formula & space group & theory & result \\
\hline
K2LiIrF6 & Fm-3m & r²SCAN & stiffness matrix element C11 89.1 GPa; stiffness matrix element C12 40.2 GPa; stiffness matrix element C44 24.9 GPa \\
cubic AlIn3Sb4 & P-43m & r2SCAN+rVV10 & stiffness matrix element C11 70.4 GPa; stiffness matrix element C12 37.7 GPa; stiffness matrix element C44 32.0 GPa \\
orthorhombic CoNiSi & Pnma & r²SCAN & stiffness matrix element C44 108 GPa; stiffness matrix element C55 80.8 GPa; stiffness matrix element C66 113 GPa \\
triclinic BaCoNb2O8 & P-1 & r2SCAN+U & stiffness matrix element C44 34.5 GPa; stiffness matrix element C55 34.3 GPa; stiffness matrix element C66 36.1 GPa; stiffness matrix element C14 -8.6 GPa; stiffness matrix element C15 17.5 GPa; stiffness matrix element C16 14.2 GPa \\
C14H20N6NiS4 & P-1 & r2SCAN+rVV10 & stiffness matrix element C11 18.9 GPa; stiffness matrix element C12 6.4 GPa; stiffness matrix element C13 3.9 GPa; stiffness matrix element C22 25.0 GPa; stiffness matrix element C23 12.6 GPa; stiffness matrix element C33 35.3 GPa \\
Sr2ZnP2 & Ibam & r2SCAN+rVV10 & stiffness matrix element C11 90.5 GPa; stiffness matrix element C12 41.4 GPa; stiffness matrix element C13 36.4 GPa; stiffness matrix element C22 107 GPa; stiffness matrix element C23 25.8 GPa; stiffness matrix element C33 101 GPa \\
orthorhombic Mg5SbSc6 & Cmmm & r²SCAN & stiffness matrix element C44 56.6 GPa; stiffness matrix element C55 57.5 GPa; stiffness matrix element C66 5.9 GPa \\
Cu2Fe3Nb(PO4)6 & P1 & r2SCAN+U & stiffness matrix element C44 54.8 GPa; stiffness matrix element C55 51.9 GPa; stiffness matrix element C66 50.3 GPa; stiffness matrix element C14 6.7 GPa; stiffness matrix element C15 -1.4 GPa; stiffness matrix element C16 2.5 GPa \\
La8Zn2Ge & C2/m & r²SCAN & stiffness matrix element C11 57.5 GPa; stiffness matrix element C12 15.5 GPa; stiffness matrix element C13 30.6 GPa; stiffness matrix element C22 52.7 GPa; stiffness matrix element C23 32.7 GPa; stiffness matrix element C33 49.9 GPa \\
Ba6RhPt2Ag & R3 & r²SCAN & stiffness matrix element C15 1.8 GPa \\
orthorhombic SiTaTi & Fddd & r²SCAN & stiffness matrix element C44 122 GPa; stiffness matrix element C55 111 GPa; stiffness matrix element C66 138 GPa \\
orthorhombic MoPtRh & Imm2 & r²SCAN & stiffness matrix element C11 553 GPa; stiffness matrix element C12 216 GPa; stiffness matrix element C13 113 GPa; stiffness matrix element C22 446 GPa; stiffness matrix element C23 242 GPa; stiffness matrix element C33 493 GPa \\
monoclinic AsP3Sr6 & P21/c & r2SCAN+rVV10 & stiffness matrix element C11 55.3 GPa; stiffness matrix element C12 24.8 GPa; stiffness matrix element C13 16.5 GPa; stiffness matrix element C22 81.1 GPa; stiffness matrix element C23 21.0 GPa; stiffness matrix element C33 45.2 GPa \\
Co7Pt3 & C2/m & r²SCAN & stiffness matrix element C44 146 GPa; stiffness matrix element C55 65.3 GPa; stiffness matrix element C66 147 GPa; stiffness matrix element C15 29.0 GPa; stiffness matrix element C25 8.2 GPa; stiffness matrix element C35 -25.7 GPa \\
Mg31ZnO32 & Pm-3m & r²SCAN & stiffness matrix element C11 308 GPa; stiffness matrix element C12 97.3 GPa; stiffness matrix element C44 154 GPa \\
Ag5Al4 & C2/m & r²SCAN & stiffness matrix element C11 131 GPa; stiffness matrix element C12 84.7 GPa; stiffness matrix element C13 81.2 GPa; stiffness matrix element C22 142 GPa; stiffness matrix element C23 88.0 GPa; stiffness matrix element C33 149 GPa \\
tetragonal Ga2Ir4MgSc & P4/mmm & r²SCAN & stiffness matrix element C11 358 GPa; stiffness matrix element C12 122 GPa; stiffness matrix element C13 150 GPa; stiffness matrix element C33 338 GPa; stiffness matrix element C44 114 GPa; stiffness matrix element C66 95.1 GPa \\
SrFe(AsO4)2 & C2/m & r2SCAN+U & stiffness matrix element C46 27.7 GPa \\
Cs2MoO2S2 & C2/c & r2SCAN+rVV10 & stiffness matrix element C11 30.8 GPa; stiffness matrix element C12 15.6 GPa; stiffness matrix element C13 8.2 GPa; stiffness matrix element C22 40.9 GPa; stiffness matrix element C23 13.4 GPa; stiffness matrix element C33 38.3 GPa \\
Ti6Rh2Al & C2/m & r²SCAN & stiffness matrix element C46 -5.8 GPa \\
tetragonal CIrY & P42/mmc & r²SCAN & stiffness matrix element C11 484 GPa; stiffness matrix element C12 80.1 GPa; stiffness matrix element C13 90.1 GPa; stiffness matrix element C33 126 GPa; stiffness matrix element C44 42.6 GPa; stiffness matrix element C66 32.9 GPa \\
orthorhombic C8H20BNaO4 & P21212 & r2SCAN+rVV10 & stiffness matrix element C11 10.5 GPa; stiffness matrix element C12 7.6 GPa; stiffness matrix element C13 5.5 GPa; stiffness matrix element C22 14.6 GPa; stiffness matrix element C23 5.7 GPa; stiffness matrix element C33 37.4 GPa \\
orthorhombic GeSi3Y4 & Pmm2 & r²SCAN & stiffness matrix element C44 61.7 GPa; stiffness matrix element C55 49.4 GPa; stiffness matrix element C66 103 GPa \\
Mn3O5F & C2/m & r2SCAN+U & stiffness matrix element C44 79.4 GPa; stiffness matrix element C55 107 GPa; stiffness matrix element C66 71.5 GPa; stiffness matrix element C15 13.0 GPa; stiffness matrix element C25 45.2 GPa; stiffness matrix element C35 2.6 GPa \\
La4Bi2AsN2 & C2/m & r2SCAN+rVV10 & stiffness matrix element C44 30.5 GPa; stiffness matrix element C55 11.4 GPa; stiffness matrix element C66 33.2 GPa; stiffness matrix element C15 8.0 GPa; stiffness matrix element C25 0.8 GPa; stiffness matrix element C35 3.8 GPa \\
Ti2V2C3 & C2/m & r²SCAN & stiffness matrix element C11 388 GPa; stiffness matrix element C12 113 GPa; stiffness matrix element C13 137 GPa; stiffness matrix element C22 449 GPa; stiffness matrix element C23 87.2 GPa; stiffness matrix element C33 427 GPa \\
orthorhombic B2NbTi & Amm2 & r²SCAN & stiffness matrix element C11 519 GPa; stiffness matrix element C12 134 GPa; stiffness matrix element C13 123 GPa; stiffness matrix element C22 463 GPa; stiffness matrix element C23 123 GPa; stiffness matrix element C33 456 GPa \\
orthorhombic AlFe2Rh3 & Cmmm & r²SCAN & stiffness matrix element C44 118 GPa; stiffness matrix element C55 115 GPa; stiffness matrix element C66 74.9 GPa \\
monoclinic C3O2Y8 & C2/m & r²SCAN & stiffness matrix element C46 -10.4 GPa \\
Zn4O(AsO4)2 & P21/c & r²SCAN & stiffness matrix element C44 45.1 GPa; stiffness matrix element C55 46.6 GPa; stiffness matrix element C66 33.7 GPa; stiffness matrix element C15 -8.7 GPa; stiffness matrix element C25 -1.3 GPa; stiffness matrix element C35 -3.6 GPa \\
TlB3O5 & C2/c & r²SCAN & stiffness matrix element C46 -46.6 GPa \\
triclinic Bi2O9S2 & P-1 & r²SCAN & stiffness matrix element C24 -1.5 GPa; stiffness matrix element C25 -1.7 GPa; stiffness matrix element C26 -4.4 GPa; stiffness matrix element C34 -4.3 GPa; stiffness matrix element C35 -2.8 GPa; stiffness matrix element C36 -3.3 GPa \\